Relaxed structures from a DFT study of these cases:
- a Ga vacancy with added H near the interface of Al2SiO5 on GaN(0001)
- a Ga vacancy near the interface of Al2SiO5 on GaN(0001)

They can include metastable forms and reference structures, such as a clean host or a free molecule. Learned potentials proposed many of the starting structures, and made any amorphous part.

A periodic cell (Al30Ga74H5N75O76Si15, charge +2), relaxed in r2SCAN:
275
Lattice="11.4785 0 0 -0.4415 11.47 0 0.5053 -0.5656 23.5528" pbc="T T T"
N 3.614 0.927 0.043
N 1.036 10.14 0.034
N 0.496 1.669 0.058
N 2.719 3.961 0.103
N 8.097 5.545 0.051
N 10.326 7.844 0.051
N 9.42 10.872 0.064
N 4.978 6.275 0.338
Ga 8.503 0.733 0.485
Ga 5.416 1.474 0.5
Ga 7.593 3.721 0.535
Ga 10.715 3.005 0.65
Ga 1.45 5.301 0.65
Ga 9.905 6.005 0.611
Ga 6.776 6.841 0.633
Ga 3.618 7.582 0.569
Ga 5.915 9.846 0.561
Ga 2.839 10.581 0.619
Ga 2.263 2.186 0.705
Ga 4.499 4.454 0.664
Ga 0.614 8.343 0.668
Ga 8.971 9.084 0.697
Ga -0.299 11.384 0.713
N 8.501 0.691 2.469
N 5.424 1.44 2.482
N 7.622 3.739 2.506
N 5.882 9.883 2.521
N 2.314 2.192 2.627
N 10.716 2.983 2.593
N 4.525 4.486 2.618
N 1.451 5.299 2.595
N 9.85 6.041 2.562
N 6.761 6.814 2.596
N 3.64 7.575 2.568
N 0.586 8.338 2.595
N 8.974 9.102 2.616
N 2.783 10.623 2.569
N -0.317 11.378 2.631
Ga 6.749 0.191 3.17
Ga 3.671 0.932 3.211
Ga 8.937 2.467 3.171
Ga 5.871 3.214 3.177
Ga 2.753 3.992 3.227
Ga 11.162 4.767 3.22
Ga 8.08 5.511 3.181
Ga 4.977 6.289 3.181
Ga 1.894 7.064 3.249
Ga 10.293 7.819 3.23
Ga 7.191 8.608 3.205
Ga 4.116 9.363 3.189
Ga 1.027 10.12 3.248
Ga 9.377 10.9 3.217
Ga 0.548 1.699 3.257
N 6.74 0.187 5.13
N 8.943 2.464 5.127
N 5.858 3.229 5.128
N 8.072 5.517 5.129
N 4.973 6.294 5.141
N 7.178 8.607 5.144
N 4.095 9.356 5.147
N 3.651 0.935 5.167
N 0.556 1.697 5.2
N 2.754 3.993 5.17
N 11.16 4.762 5.164
N 1.889 7.066 5.189
N 10.285 7.83 5.176
N 1.008 10.122 5.192
N 9.384 10.892 5.163
Ga 11.59 -0.088 5.834
Ga 8.503 0.692 5.794
Ga 5.412 1.457 5.79
Ga 2.327 2.21 5.826
Ga 10.703 2.977 5.792
Ga 7.619 3.734 5.772
Ga 4.532 4.516 5.792
Ga 1.444 5.274 5.809
Ga 9.832 6.04 5.781
Ga 6.737 6.806 5.768
Ga 3.667 7.57 5.784
Ga 0.569 8.346 5.835
Ga 8.944 9.104 5.798
Ga 5.853 9.874 5.791
Ga 2.773 10.624 5.829
N 8.51 0.69 7.742
N 5.398 1.458 7.734
N 10.705 2.973 7.74
N 7.618 3.727 7.721
N 4.476 4.368 7.692
N 9.856 6.033 7.721
N 6.906 6.86 7.652
N 3.618 7.605 7.728
N 8.96 9.11 7.747
N 5.84 9.877 7.744
N 11.583 -0.1 7.796
N 2.306 2.194 7.789
N 1.441 5.275 7.753
N 0.58 8.354 7.787
N 2.761 10.613 7.793
H 4.31 6.929 8.066
Ga 8.054 5.52 8.317
Ga 6.74 0.199 8.362
Ga 3.653 0.927 8.418
Ga 0.525 1.692 8.404
Ga 8.946 2.472 8.383
Ga 5.845 3.267 8.385
Ga 2.762 4.01 8.415
Ga 11.16 4.746 8.371
Ga 1.885 7.047 8.416
Ga 10.28 7.821 8.371
Ga 7.17 8.59 8.374
Ga 9.362 10.878 8.432
Ga 4.096 9.347 8.45
Ga 1 10.135 8.486
N 8.076 5.535 10.235
N 6.715 0.216 10.281
N 8.945 2.488 10.342
N 5.816 3.248 10.317
N 11.165 4.748 10.314
N 1.882 7.056 10.34
N 10.298 7.808 10.308
N 7.148 8.575 10.309
N 3.638 0.912 10.383
N 0.495 1.683 10.363
N 2.728 3.992 10.368
N 4.07 9.305 10.393
N 9.307 10.86 10.4
N 0.975 10.163 10.498
N 4.923 6.245 10.587
Ga 6.718 6.772 10.844
Ga 5.402 1.453 10.949
Ga 2.277 2.192 10.893
Ga 7.591 3.786 10.861
Ga 9.829 6.034 10.862
Ga 5.845 9.879 10.926
Ga 8.443 0.713 10.976
Ga 10.695 2.998 10.983
Ga 1.431 5.293 10.967
Ga 0.565 8.322 10.969
Ga 8.912 9.025 11.013
Ga 11.478 -0.072 11.058
Ga 4.49 4.469 11.054
Ga 3.609 7.545 11.129
Ga 2.805 10.598 11.124
H 9.071 8.727 12.502
O 5.975 10.344 12.639
O 7.534 3.832 12.707
O 9.779 5.658 12.704
O 6.872 6.459 12.662
O 8.337 1.075 12.843
O 5.443 1.801 12.808
O 2.217 2.05 12.751
O 0.899 8.175 12.79
O 11.058 0.35 12.905
O 11.092 3.142 12.883
O 4.114 4.122 12.907
O 1.168 5.457 12.855
O 3.525 7.146 12.923
O 3.274 10.466 12.892
Al 7.099 2.253 13.418
Al 0.593 1.751 13.509
Al 11.133 4.817 13.482
Al 8.175 5.421 13.498
Al 3.849 2.227 13.599
Al 2.1 6.673 13.799
Al 9.482 0.16 13.901
O 8.098 10.074 14.047
Si 6.411 10.064 14.13
Si 0.505 8.831 14.221
Al 6.317 7.04 14.273
Si 4.236 4.747 14.425
O 1.291 10.223 14.443
Si 2.831 10.807 14.386
O 8.099 7.028 14.609
O 5.894 8.634 14.65
O 10.452 8.906 14.55
O 3.445 0.905 14.682
O 5.519 5.591 14.8
O 8.694 4.468 14.878
Al 8.791 8.63 14.895
O 7.118 2.331 15.095
O 4.069 3.246 15.132
O 2.894 5.489 15.054
O 1.11 7.546 15.114
O 6.445 -0.31 15.212
O 0.735 1.67 15.18
O 11.167 5.215 15.255
O 9.697 0.693 15.499
O 3.5 10.264 15.842
Si 9.732 4.722 16.006
Al 11.528 6.734 16.456
O 8.512 9.153 16.486
Al 0.968 0.752 16.56
Si 6.637 2.408 16.573
Al 5.524 -0.343 16.66
Al 3.519 2.357 16.691
O 10.058 3.327 16.816
O 5.253 1.514 16.852
O 1.723 3.468 16.862
Al 2.705 5.004 16.888
O 9.675 6.087 16.931
O 0.675 10.51 16.881
Al 9.44 1.346 17.027
O 6.529 3.883 17.167
O 2.603 0.93 17.283
O 1.431 6.151 17.416
Al 2.569 10.602 17.375
O 3.86 6.574 17.475
O 6.735 6.811 17.534
O 11.088 8.094 17.48
O 7.738 1.647 17.587
Al 11.679 3.211 17.634
O 3.899 3.84 17.73
O 11.266 1.373 17.88
Si 8.103 9.697 17.901
O 6.505 10.187 17.885
Si 0.332 9.38 18.015
O 9.356 -0.306 18.234
Al 8.43 6.753 18.165
Si 5.302 6.888 18.22
O 1.978 9.017 18.191
O 4.125 10.777 18.208
Al 2.436 7.296 18.386
Al 5.456 4.017 18.503
O 8.374 8.418 18.89
O 11.322 4.178 19.035
O 4.881 8.191 19.09
Al 5.287 9.89 19.137
O 11.215 10.185 19.248
Al 10.721 0.148 19.27
O 8.794 5.342 19.27
O 5.372 5.609 19.311
Al 7.563 1.914 19.449
O 9.22 2.604 19.434
Si 9.808 4.156 19.62
O 6.153 2.939 19.685
O 2.235 6.931 20.017
O 7.391 0.343 20.217
O 10.694 0.939 20.906
O 5.471 10.007 20.941
Al 5.607 6.02 21.013
O 10.223 3.889 21.247
O 1.764 -0.355 21.297
O 1.44 2.581 21.318
O 2.43 4.71 21.323
O 9.477 7.242 21.284
O 6.392 7.536 21.259
O 3.001 9.111 21.343
O 7.723 2.448 21.383
O 0.317 8.636 21.431
O 8.133 9.818 21.354
Al 9.475 2.229 21.521
O 4.6 2.419 21.458
O 0.457 6.058 21.482
Si 2.431 6.341 21.498
Si 6.868 10.792 21.457
Si 6.154 2.989 21.585
Al 0.537 4.233 21.598
O 4.104 6.713 21.587
Al 8.009 8.104 21.624
Al 4.641 8.503 21.629
O 6.212 4.61 21.704
Al 0.84 1.001 21.751
Al 3.092 3.163 21.807
Si 1.572 9.618 21.81
Si 10.957 7.315 21.854
H 4.07 0.385 22.576
H 8.601 5.017 22.583
H 9.921 10.238 22.596
N 7.22 -0.354 23.236
N 9.499 1.944 23.417
N 2.352 6.531 23.392
N 6.309 2.692 23.466
N 11.728 4.179 23.52
N 7.778 8.024 23.549
N 4.675 8.767 23.523

A periodic cell (Al30Ga74H5N75O76Si15, charge +2), relaxed in r2SCAN:
275
Lattice="11.4785 0 0 -0.4415 11.47 0 0.5053 -0.5656 23.5528" pbc="T T T"
N 3.615 0.925 0.042
N 8.097 5.545 0.048
N 10.327 7.843 0.05
N 1.038 10.139 0.034
N 0.496 1.668 0.057
N 2.718 3.96 0.1
N 9.421 10.872 0.064
N 4.98 6.272 0.336
Ga 8.504 0.732 0.484
Ga 5.416 1.472 0.497
Ga 7.593 3.721 0.532
Ga 10.715 3.005 0.648
Ga 1.45 5.299 0.646
Ga 9.906 6.004 0.609
Ga 6.778 6.842 0.629
Ga 3.62 7.581 0.563
Ga 5.918 9.845 0.559
Ga 2.841 10.579 0.618
Ga 2.264 2.184 0.702
Ga 4.499 4.451 0.661
Ga 0.615 8.342 0.667
Ga 8.972 9.083 0.696
Ga -0.298 11.382 0.713
N 8.502 0.691 2.469
N 5.424 1.438 2.48
N 7.622 3.739 2.503
N 5.884 9.883 2.518
N 2.315 2.189 2.624
N 10.716 2.982 2.592
N 4.524 4.484 2.614
N 1.45 5.297 2.591
N 9.849 6.041 2.561
N 6.76 6.814 2.592
N 3.642 7.573 2.563
N 0.587 8.336 2.595
N 8.975 9.1 2.615
N 2.786 10.62 2.568
N -0.315 11.376 2.631
Ga 6.75 0.191 3.169
Ga 3.672 0.929 3.209
Ga 8.937 2.467 3.169
Ga 5.872 3.213 3.173
Ga 2.751 3.989 3.223
Ga 11.161 4.767 3.218
Ga 8.079 5.512 3.178
Ga 4.976 6.288 3.178
Ga 1.898 7.061 3.245
Ga 10.295 7.818 3.23
Ga 7.192 8.608 3.204
Ga 4.119 9.358 3.187
Ga 1.029 10.117 3.248
Ga 9.378 10.898 3.216
Ga 0.548 1.697 3.255
N 6.74 0.19 5.13
N 8.941 2.466 5.126
N 5.856 3.232 5.122
N 8.065 5.521 5.127
N 4.968 6.295 5.135
N 7.178 8.608 5.144
N 4.099 9.355 5.143
N 3.651 0.932 5.166
N 0.554 1.695 5.198
N 2.748 3.991 5.163
N 11.154 4.763 5.162
N 1.889 7.061 5.183
N 10.287 7.83 5.177
N 1.011 10.12 5.194
N 9.384 10.892 5.164
Ga 11.592 -0.09 5.833
Ga 8.504 0.693 5.793
Ga 5.411 1.461 5.788
Ga 2.326 2.208 5.823
Ga 10.702 2.977 5.79
Ga 7.616 3.737 5.769
Ga 4.524 4.516 5.789
Ga 1.441 5.273 5.805
Ga 9.828 6.041 5.78
Ga 6.728 6.81 5.771
Ga 3.67 7.566 5.815
Ga 0.576 8.342 5.835
Ga 8.944 9.103 5.798
Ga 5.853 9.876 5.793
Ga 2.778 10.617 5.83
N 8.512 0.691 7.741
N 5.399 1.467 7.734
N 10.704 2.972 7.739
N 7.615 3.731 7.719
N 4.468 4.375 7.677
N 1.432 5.274 7.75
N 9.845 6.034 7.721
N 6.889 6.866 7.652
N 3.556 7.665 7.702
N 5.844 9.886 7.746
N 11.584 -0.102 7.796
N 2.306 2.19 7.787
N 0.576 8.354 7.789
N 8.959 9.108 7.75
N 2.765 10.619 7.795
Ga 8.044 5.524 8.32
Ga 6.741 0.205 8.363
Ga 3.661 0.934 8.423
Ga 0.525 1.692 8.404
Ga 8.946 2.474 8.382
Ga 5.84 3.28 8.379
Ga 2.762 4.014 8.405
Ga 11.156 4.747 8.371
Ga 1.913 7.039 8.418
Ga 10.276 7.815 8.376
Ga 7.162 8.59 8.38
Ga 9.364 10.878 8.434
Ga 4.106 9.318 8.456
Ga 1.005 10.133 8.487
H 4.821 6.244 9.44
N 8.069 5.543 10.238
N 6.718 0.227 10.281
N 8.945 2.491 10.339
N 5.815 3.264 10.316
N 11.163 4.752 10.312
N 1.887 7.058 10.344
N 10.299 7.809 10.308
N 7.147 8.579 10.318
N 3.642 0.921 10.384
N 0.498 1.687 10.362
N 2.73 4.003 10.364
N 4.076 9.307 10.402
N 9.309 10.862 10.401
N 4.914 6.263 10.46
N 0.979 10.166 10.495
Ga 5.406 1.464 10.949
Ga 2.279 2.201 10.89
Ga 7.595 3.791 10.865
Ga 9.826 6.036 10.862
Ga 6.725 6.784 10.88
Ga 5.847 9.893 10.933
Ga 8.446 0.717 10.978
Ga 10.694 3.002 10.983
Ga 1.425 5.299 10.972
Ga 0.568 8.325 10.969
Ga 8.915 9.03 11.018
Ga 11.482 -0.069 11.059
Ga 4.485 4.476 11.057
Ga 2.81 10.604 11.123
Ga 3.606 7.556 11.158
H 9.069 8.72 12.504
O 5.98 10.372 12.641
O 2.224 2.071 12.75
O 7.551 3.824 12.707
O 9.771 5.665 12.701
O 6.807 6.4 12.666
O 8.347 1.075 12.844
O 5.448 1.814 12.806
O 0.899 8.185 12.789
O 11.066 0.356 12.903
O 11.091 3.148 12.881
O 4.138 4.156 12.9
O 1.158 5.465 12.857
O 3.527 7.112 12.925
O 3.275 10.469 12.892
Al 7.108 2.254 13.419
Al 0.597 1.761 13.507
Al 11.123 4.824 13.483
Al 8.165 5.435 13.5
Al 3.855 2.235 13.598
Al 2.099 6.678 13.801
Al 9.49 0.158 13.904
O 8.101 10.077 14.048
Si 6.415 10.071 14.129
Si 0.503 8.839 14.221
Al 6.321 7.041 14.274
Si 4.238 4.768 14.428
O 1.293 10.23 14.444
Si 2.833 10.812 14.386
O 8.1 7.038 14.599
O 5.889 8.639 14.631
O 10.451 8.92 14.552
O 3.449 0.912 14.678
O 5.511 5.609 14.84
O 8.691 4.475 14.876
Al 8.791 8.629 14.899
O 7.124 2.331 15.096
O 4.069 3.257 15.12
O 2.885 5.491 15.055
O 1.106 7.552 15.114
O 6.45 -0.308 15.218
O 0.741 1.677 15.177
O 11.162 5.221 15.256
O 9.707 0.694 15.5
O 3.501 10.271 15.842
Si 9.726 4.729 16.006
Al 11.524 6.739 16.456
O 8.511 9.155 16.49
Al 0.966 0.758 16.557
Si 6.639 2.411 16.573
Al 5.524 -0.339 16.661
Al 3.518 2.362 16.681
O 5.252 1.519 16.848
O 10.055 3.333 16.816
O 1.72 3.473 16.863
Al 2.702 5.009 16.886
O 9.674 6.091 16.934
O 0.674 10.516 16.882
Al 9.44 1.348 17.027
O 6.534 3.884 17.168
O 2.603 0.936 17.277
O 1.427 6.155 17.416
Al 2.568 10.608 17.373
O 3.856 6.58 17.476
O 6.733 6.818 17.538
O 11.087 8.099 17.481
O 7.737 1.646 17.587
Al 11.676 3.217 17.633
O 3.9 3.845 17.721
O 11.266 1.378 17.879
Si 8.102 9.699 17.903
O 6.504 10.19 17.889
Si 0.331 9.385 18.014
O 9.355 -0.302 18.235
Al 8.428 6.759 18.165
Si 5.298 6.892 18.22
O 1.977 9.022 18.19
O 4.124 10.781 18.208
Al 2.432 7.301 18.385
Al 5.455 4.02 18.498
O 8.373 8.422 18.896
O 11.321 4.182 19.038
O 4.879 8.193 19.094
Al 5.284 9.892 19.136
O 11.216 10.189 19.25
Al 10.721 0.152 19.268
O 8.791 5.345 19.272
O 5.369 5.61 19.309
Al 7.563 1.918 19.448
O 9.22 2.607 19.434
Si 9.805 4.16 19.62
O 6.151 2.942 19.684
O 2.234 6.935 20.017
O 7.395 0.349 20.222
O 10.694 0.942 20.905
O 5.473 10.009 20.94
Al 5.606 6.022 21.008
O 10.221 3.892 21.247
O 1.764 -0.354 21.298
O 1.44 2.581 21.316
O 2.431 4.71 21.32
O 9.48 7.242 21.282
O 6.393 7.536 21.258
O 3.003 9.114 21.342
O 7.723 2.457 21.382
O 0.319 8.637 21.431
O 8.136 9.82 21.354
Al 9.475 2.231 21.518
O 4.599 2.415 21.457
O 0.459 6.058 21.481
Si 2.431 6.341 21.496
Si 6.871 10.794 21.456
Si 6.152 2.989 21.582
Al 0.536 4.232 21.594
O 4.103 6.715 21.587
Al 8.011 8.106 21.617
Al 4.642 8.505 21.625
Al 0.84 1.002 21.75
O 6.202 4.611 21.706
Al 3.092 3.162 21.804
Si 1.573 9.619 21.809
Si 10.959 7.316 21.853
H 4.071 0.382 22.574
H 8.604 5.017 22.581
H 9.922 10.237 22.597
N 7.222 -0.354 23.236
N 9.499 1.944 23.415
N 2.353 6.53 23.39
N 6.309 2.691 23.464
N 11.728 4.178 23.517
N 7.78 8.024 23.545
N 4.677 8.766 23.52

A periodic cell (Al30Ga74H5N75O76Si15, charge +3, net moment 1 μB), relaxed in r2SCAN:
275
Lattice="11.4785 0 0 -0.4415 11.47 0 0.5053 -0.5656 23.5528" pbc="T T T"
N 3.599 0.931 0.033
N 0.48 1.675 0.047
N 8.085 5.561 0.047
N 10.303 7.852 0.038
N 7.262 8.624 0
N 1.012 10.147 0.036
N 2.708 3.961 0.082
N 9.398 10.89 0.056
N 4.969 6.286 0.337
Ga 8.474 0.744 0.473
Ga 5.397 1.485 0.494
Ga 7.579 3.739 0.536
Ga 10.696 3.013 0.633
Ga 4.491 4.446 0.641
Ga 1.434 5.299 0.625
Ga 9.895 6.014 0.596
Ga 6.781 6.868 0.628
Ga 3.592 7.593 0.584
Ga 5.887 9.858 0.56
Ga 2.822 10.584 0.608
Ga 2.248 2.188 0.69
Ga 0.593 8.347 0.65
Ga 8.964 9.102 0.694
Ga -0.318 11.394 0.708
N 8.483 0.708 2.465
N 5.411 1.456 2.48
N 7.611 3.757 2.503
N 9.84 6.057 2.55
N 5.868 9.903 2.521
N 2.304 2.202 2.615
N 10.702 2.996 2.582
N 4.517 4.499 2.597
N 1.439 5.31 2.575
N 6.752 6.836 2.587
N 3.624 7.591 2.565
N 0.574 8.352 2.583
N 8.965 9.121 2.614
N 2.773 10.639 2.564
N -0.33 11.395 2.627
Ga 6.735 0.209 3.169
Ga 3.66 0.946 3.205
Ga 0.538 1.717 3.242
Ga 8.925 2.485 3.162
Ga 5.86 3.229 3.163
Ga 2.743 4.004 3.195
Ga 11.15 4.782 3.2
Ga 8.071 5.533 3.165
Ga 4.965 6.307 3.15
Ga 1.881 7.075 3.229
Ga 10.283 7.834 3.213
Ga 7.18 8.63 3.193
Ga 4.104 9.378 3.179
Ga 1.018 10.136 3.232
Ga 9.365 10.921 3.206
N 6.733 0.21 5.141
N 8.933 2.49 5.129
N 5.856 3.25 5.124
N 2.745 4.01 5.146
N 11.149 4.783 5.15
N 8.066 5.542 5.121
N 4.965 6.318 5.131
N 7.171 8.635 5.145
N 4.096 9.383 5.145
N 3.651 0.958 5.174
N 0.553 1.723 5.192
N 1.877 7.08 5.175
N 10.277 7.85 5.164
N 1.011 10.148 5.184
N 9.379 10.921 5.159
Ga 4.521 4.535 5.707
Ga 6.732 6.829 5.698
Ga 3.66 7.593 5.745
Ga 11.59 -0.062 5.811
Ga 8.498 0.718 5.786
Ga 5.412 1.484 5.79
Ga 2.322 2.234 5.808
Ga 10.698 3.001 5.774
Ga 7.615 3.765 5.764
Ga 1.434 5.286 5.774
Ga 9.828 6.06 5.765
Ga 0.562 8.37 5.8
Ga 8.945 9.131 5.771
Ga 5.847 9.899 5.795
Ga 2.776 10.643 5.826
N 4.449 4.348 7.634
N 6.947 6.903 7.615
N 8.506 0.722 7.75
N 10.704 3.005 7.732
N 7.615 3.774 7.732
N 1.426 5.289 7.727
N 9.842 6.065 7.72
N 3.502 7.734 7.673
N 8.961 9.137 7.728
N 11.589 -0.063 7.78
N 5.403 1.507 7.761
N 2.316 2.239 7.789
N 0.567 8.394 7.759
N 5.841 9.912 7.771
N 2.775 10.641 7.809
Ga 1.838 7.057 8.342
Ga 10.278 7.852 8.348
Ga 6.739 0.241 8.364
Ga 3.651 0.966 8.411
Ga 0.528 1.727 8.388
Ga 8.952 2.507 8.369
Ga 5.86 3.303 8.394
Ga 2.723 4.047 8.421
Ga 11.15 4.777 8.359
Ga 8.082 5.544 8.35
Ga 7.192 8.652 8.362
Ga 9.375 10.91 8.404
Ga 4.109 9.362 8.491
Ga 1 10.168 8.453
N 6.741 0.307 10.337
N 8.952 2.553 10.334
N 5.792 3.397 10.332
N 11.172 4.792 10.314
N 8.064 5.613 10.278
N 1.818 7.054 10.275
N 10.333 7.841 10.283
N 7.2 8.62 10.283
N 3.644 0.993 10.394
N 0.511 1.737 10.35
N 2.763 4.083 10.38
N 4.128 9.411 10.43
N 9.334 10.901 10.376
H 2.784 7.258 10.528
N 0.992 10.212 10.478
Ga 5.95 9.975 10.831
Ga 5.4 1.579 10.924
Ga 2.281 2.274 10.895
Ga 7.597 3.846 10.874
Ga 9.848 6.082 10.875
Ga 11.498 -0.021 11.044
Ga 8.508 0.781 10.953
Ga 10.706 3.043 10.979
Ga 1.42 5.313 10.999
Ga 6.772 6.869 11.001
Ga 0.576 8.383 10.958
Ga 8.966 9.064 10.984
Ga 4.476 4.632 11.149
N 4.885 6.534 11.07
Ga 2.806 10.678 11.055
Ga 4.186 8.339 12.12
H 9.059 8.698 12.461
O 5.789 9.457 12.634
O 2.202 2.102 12.743
O 7.584 3.808 12.714
O 9.821 5.67 12.713
O 0.878 8.143 12.749
O 8.305 1.003 12.821
O 5.457 1.815 12.785
O 6.865 6.419 12.812
O 3.282 10.121 12.842
O 11.047 0.363 12.888
O 11.096 3.154 12.876
O 1.222 5.454 12.894
O 4.116 4.15 12.967
Al 7.119 2.232 13.407
O 3.557 7.292 13.405
Al 0.585 1.756 13.512
Al 11.164 4.813 13.502
Al 8.234 5.393 13.52
Al 3.842 2.183 13.587
Al 9.461 0.093 13.884
Al 2.101 6.6 13.971
O 7.997 10.01 13.959
Si 0.462 8.798 14.165
Si 6.351 9.827 14.15
Si 2.849 10.64 14.346
O 10.411 9.017 14.405
O 1.291 10.16 14.399
O 3.488 0.729 14.451
Si 4.234 4.67 14.523
Al 6.419 6.896 14.536
O 8.214 6.964 14.7
O 8.73 4.407 14.883
O 5.531 5.465 14.944
Al 8.807 8.613 14.862
O 5.999 8.493 14.964
O 5.813 11.077 14.966
O 7.152 2.247 15.081
O 4.026 3.134 15.147
O 0.986 7.507 15.111
O 0.768 1.684 15.18
O 2.884 5.396 15.162
O 11.197 5.152 15.28
O 9.69 0.645 15.472
O 3.489 10.162 15.82
Si 9.76 4.664 16.021
O 8.636 9.25 16.418
Al 1.005 0.745 16.547
Al 11.499 6.695 16.512
Si 6.664 2.367 16.556
Al 5.112 11.056 16.581
O 5.282 1.466 16.807
Al 3.565 2.365 16.788
O 10.076 3.272 16.838
O 0.695 10.499 16.858
Al 9.462 1.312 17.006
O 1.757 3.435 17.006
Al 2.714 4.989 16.993
O 9.706 6.029 16.955
O 6.582 3.848 17.13
O 2.657 0.899 17.219
O 1.431 6.148 17.447
Al 2.605 10.567 17.363
O 3.868 6.605 17.535
O 6.74 6.783 17.452
O 11.08 8.091 17.481
O 7.757 1.6 17.558
Al 11.68 3.173 17.705
O 3.978 3.86 17.748
O 6.519 10.198 17.703
Si 8.117 9.71 17.82
O 11.292 1.339 17.883
Si 0.337 9.379 17.997
Al 8.417 6.729 18.148
O 9.347 -0.299 18.245
Si 5.341 6.951 18.221
O 1.979 9.016 18.194
O 4.168 10.77 18.162
Al 2.431 7.306 18.41
Al 5.557 4.063 18.491
O 8.342 8.421 18.801
O 11.276 4.148 19.085
O 5.027 8.288 19.062
Al 5.413 10.04 19.15
O 11.221 10.175 19.234
Al 10.728 0.129 19.27
O 8.747 5.319 19.262
O 5.451 5.65 19.299
Al 7.519 1.799 19.413
O 9.162 2.569 19.461
Si 9.744 4.127 19.639
O 6.192 2.931 19.656
O 7.096 0.158 20.006
O 2.235 6.92 20.029
O 10.678 0.915 20.903
Al 5.67 5.986 21.018
O 5.382 9.972 21.009
O 1.774 -0.363 21.292
O 1.414 2.575 21.291
O 10.144 3.869 21.266
O 2.387 4.708 21.318
O 9.439 7.286 21.264
O 6.392 7.527 21.287
O 8.071 9.868 21.304
O 7.651 2.139 21.353
O 4.588 2.451 21.419
O 0.276 8.65 21.428
O 2.955 9.019 21.376
Si 6.766 10.79 21.444
Al 9.44 2.189 21.514
O 0.388 6.051 21.453
Si 2.455 6.335 21.504
Si 6.163 2.951 21.552
Al 0.491 4.238 21.57
O 4.135 6.648 21.585
Al 7.986 8.15 21.639
Al 4.621 8.46 21.631
Al 0.836 0.992 21.741
O 6.337 4.567 21.654
Al 3.067 3.163 21.785
Si 10.923 7.32 21.835
Si 1.548 9.603 21.811
H 4.056 0.382 22.565
H 8.584 5.03 22.58
H 9.912 10.255 22.589
N 7.187 -0.34 23.221
N 9.474 1.954 23.412
N 6.307 2.695 23.44
N 2.338 6.534 23.376
N 11.71 4.182 23.501
N 4.653 8.76 23.528
